Computed values

PET-OMAD-S (machine-learned potential) run on MgLaPt [P31m], neutral vacant magnesium site (VMg), pure-element reservoirs, 27-atom supercell finished: defect formation enthalpy ΔHf = 1.0 eV
r2SCAN+SOC run on BaZn₂AlGe [I4mm], neutral vacant zinc site (VZn), pure-element reservoirs, 25-atom supercell finished: defect formation enthalpy ΔHf = 1.0 eV
N12 run on zinc titanium nitride [I4̄2d], neutral fluorine interstitial (Fᵢ), pure-element reservoirs, 40-atom supercell (remark: doubtful: it includes the strain energy of another functional's geometry) finished: defect formation enthalpy ΔHf = 0.0 eV
TM run on LaLuCu₂O₂Se₂ [P4mm], neutral vacant lanthanum site (VLa), pure-element reservoirs, 32-atom supercell (remark: doubtful: it includes the strain energy of another functional's geometry) finished: defect formation enthalpy ΔHf = 8.7 eV
DFT-PBEsol run on ordered Sn₀.₅Si₀.₁₂₅Ge₀.₃₇₅ [Pmm2], neutral vacant germanium site (VGe) (next to 2 Ge and 2 Sn), pure-element reservoirs, 32-atom supercell finished: defect formation enthalpy ΔHf = 0.7 eV
mBEEF run on Ba₂YAuO₆ [Fm3̄m], neutral vacant yttrium site (VY), pure-element reservoirs, 40-atom supercell (remark: doubtful: it includes the strain energy of another functional's geometry) finished: defect formation enthalpy ΔHf = 12.8 eV
DFT-PBEsol run on Ti₂SiMoC₄ [P3m1], neutral vacant molybdenum site (VMo) (site 1 of 2), pure-element reservoirs, 48-atom supercell finished: defect formation enthalpy ΔHf = 2.7 eV
hybrid DFT (HSE06) run on HfPd₂Ag [P4/mmm], neutral vacant silver site (VAg), pure-element reservoirs, 32-atom supercell (remark: doubtful: it includes the strain energy of another functional's geometry) finished: defect formation enthalpy ΔHf = 1.0 eV
r2SCAN+D4 run on KCuS [P6₃/mmc], neutral vacant potassium site (VK), pure-element reservoirs, 24-atom supercell finished: defect formation enthalpy ΔHf = 1.8 eV
DFT (r2SCAN) run on Sr₅InGa₅ [P6̄m2], neutral gallium self-interstitial (Gaᵢ), pure-element reservoirs, 33-atom supercell (remark: doubtful: it includes the strain energy of another functional's geometry) finished: defect formation enthalpy ΔHf = 1.1 eV
BLYP run on ordered Mg₀.₅Zn₀.₅O [P2/m], neutral vacant oxygen site (VO) (next to 1 Mg and 5 Zn), pure-element reservoirs, 32-atom supercell (remark: doubtful: it includes the strain energy of another functional's geometry) finished: defect formation enthalpy ΔHf = 4.6 eV
DFT-PBEsol run on Pt₂AgSn₄ [R3̄m], neutral antisite silver on the platinum sublattice (AgPt), pure-element reservoirs, 28-atom supercell finished: defect formation enthalpy ΔHf = 1.6 eV
PET-MAD-S 1.6 (machine-learned potential) run on ordered Mg₀.₂₅Cd₀.₅Zn₀.₂₅O [P2/m], neutral antisite cadmium on the magnesium sublattice (CdMg), pure-element reservoirs, 32-atom supercell finished: defect formation enthalpy ΔHf = 3.6 eV
DFT (r2SCAN) run on Bi₅SbSe₃Te₆, neutral vacant tellurium site (VTe) (site 5 of 6) in a sheet, pure-element reservoirs, 30-atom supercell finished: defect formation enthalpy ΔHf = 1.8 eV
DFT-PBEsol run on B1 lead sulfide, neutral copper interstitial (Cuᵢ), 32-site supercell, μ_Pb at the Pb-rich limit finished: defect formation enthalpy ΔHf = 1.1 eV
hybrid DFT (HSE06) run on ordered In₀.₈Al₀.₂P₀.₄Sb₀.₆ [P1], neutral vacant antimony site (VSb) (site 3 of 3), pure-element reservoirs, 30-atom supercell (remark: doubtful: it includes the strain energy of another functional's geometry) finished: defect formation enthalpy ΔHf = 2.8 eV